| compound | symmetry | theory | result |
|---|---|---|---|
| Eu₂Ni₂Si | Immm | r2SCAN | formation energy from the elements -0.42 eV atom⁻¹ |
| K₂CAsPO₇ | P2₁/m | HSE06 | calculated band gap 5.79 eV |
| half-Heusler GdPtSb | - | r2SCAN | net magnetic moment μ 0.00 μB/atom |
| RbSn₂VF₈ | P1̄ | r2SCAN+U+rVV10 | E above hull 21 meV/atom; mass density 4.49 g/cm^3; formation energy per atom including spin-orbit coupling -2.797 eV atom⁻¹ |
| TiTaIn2 | P4/mmm | r2SCAN | ρ × λ (worst axis) 30.6 ×10⁻¹⁶ Ω m² |
| ZrTiAs₂Te₂ | Imm2 | HSE06 | calculated band gap 0.00 eV |
| Na3AsS4 | I-43m | r2SCAN | calculated minimum direct band gap 1.95 eV |
| NaLi₂CrF₆ | R3 | r2SCAN+U | shortest Li–F bond length 1.90 angstrom; shortest Cr–F bond length 1.91 angstrom; shortest Na–F bond length 2.19 angstrom |
| SrMnRhO6 | P312 | r2SCAN | shortest Mn–O bond length 1.87 angstrom; shortest Rh–O bond length 1.92 angstrom; shortest Sr–O bond length 2.51 angstrom |
| Er₄Rh₇Ge₆ | Im3̄m | r2SCAN | partial DOS of Er 5d states at EF per eV and Er atom 0.52; partial DOS of Rh 4d states at EF per eV and Rh atom 0.46; partial DOS of Ge 4s states at EF per eV and Ge atom 0.031; partial DOS of Ge 4p states at EF per eV and Ge atom 0.32 |
| HgIn₅Br₆ | C2/m | r2SCAN+rVV10 | me* (DOS) 2.3 m_e; 300 K effective density of conduction-band states NC 9e+19 per cm³; separation between the lowest conduction band and the next one of the same spin 0.37 eV; effective mass of a hole (m*h) 1.2 m_e; hole DOS effective mass 4.2 m_e; effective density of states in the valence band at 300 K 2.2e+20 per cm³ |
| Ni₃Te₄ | C2/m | r2SCAN | electron occupation of the 3d subshell per nickel atom 8.9; occupied Ni 3d band center relative to the Fermi level -2.24 eV; electron occupation of the 5s subshell per tellurium atom 1.9; occupied Te 5s band center relative to the Fermi level -12.11 eV; electron occupation of the 5p subshell per tellurium atom 4.2; occupied Te 5p band center relative to the Fermi level -4.08 eV |
| Sc₂ZnSn₂ | P4/mbm | r2SCAN | partial DOS of Sc 3d states at EF per eV and Sc atom 0.65; partial DOS of Zn 3d states at EF per eV and Zn atom 0.010; partial DOS of Sn 5s states at EF per eV and Sn atom 0.009; partial DOS of Sn 5p states at EF per eV and Sn atom 0.17 |
| YAu₆Si₂ | P4/mmm | r2SCAN | formation energy from the elements -0.36 eV atom⁻¹ |
| Rb3KHg2F9 | P-3m1 | r2SCAN | Hg magnetic moment 0.17 Bohr magnetons |
| VFeCoNi | Pmmm | r2SCAN | Ni quadrupolar coupling magnitude 7.37 MHz; max. NQR freq. (Ni) 3.70 MHz |
| SnB2S4 | Cccm | r2SCAN | mass density 3.40 g/cm^3 |
| Tl₃CoBr₅ | I4/mcm | r2SCAN+U+rVV10 | formation energy from the elements -0.86 eV atom⁻¹ |
| C₃H₁₀CdNO₇P | Cc | r2SCAN+rVV10 | effective mass of holes normal to the (100) plane 3.9 m_e; hole mass along the b-axis 18 m_e; mh* (∥ c) 38 m_e |
| Sc₆GeSb₂Te₃ | C2/m | r2SCAN | DOS at the Fermi level (SOC included) 0.42 per eV per atom |
| Ba₂Zn₃Al | Fmmm | r2SCAN | shortest Zn–Al bond length 2.55 angstrom; shortest Ba–Zn bond length 3.53 angstrom |
| BaCu₄TiO(PO₄)₄ | P4/nmm | r2SCAN+U | electron occupation of the 5p subshell per barium atom 6.0; DOS-weighted average of E − E_VBM over occupied Ba 5p states -10.29 eV; electron occupation of the 3d subshell per copper atom 9.2; DOS-weighted average of E − E_VBM over occupied Cu 3d states -3.24 eV; electron occupation of the 3d subshell per titanium atom 2.0; DOS-weighted average of E − E_VBM over occupied Ti 3d states -3.06 eV |
| Mn₅O₈ | R3̄m | r2SCAN+U shifted to the HSE06 gap | refractive index perpendicular to the c axis at 589 nm 2.90; nc(589 nm) 2.35 |
| Sr₂Au₃Al₄Sb | P4̄m2 | r2SCAN | partial DOS of Sr 4d states at EF per eV and Sr atom 0.49; partial DOS of Au 5d states at EF per eV and Au atom 0.084; partial DOS of Al 3p states at EF per eV and Al atom 0.40; partial DOS of Sb 5s states at EF per eV and Sb atom 0.040; partial DOS of Sb 5p states at EF per eV and Sb atom 0.31 |